TPSS gives C₃CrTa₂ in Immm, #71 (+2% (001) biaxial strain) an average DOS within approximately ±0.2 eV of the Fermi level of 0.281 states/eV per atom, a spin polarization near E_F of -1.57 % and a maximum site-projected spin moment of 2.234 μB.

DFT (PBE) predicts that Al₃Co₂Cu₃ in P-6m2, #187 has an average DOS within approximately ±0.2 eV of the Fermi level of 0.667 states/eV per atom, a spin polarization near E_F of -3.86 % and a maximum site-projected spin moment of 0.158 μB.

DFT (PBEsol) gives Au₂Cu in P-3m1, #164 an average DOS within approximately ±0.2 eV of the Fermi level of 0.295 states/eV per atom and a mean Fermi speed of 11.17 10⁵ m/s.

DFT (PBEsol) gives PtSi₄Ta₃ in Pm, #6 an average DOS within approximately ±0.2 eV of the Fermi level of 0.503 states/eV per atom.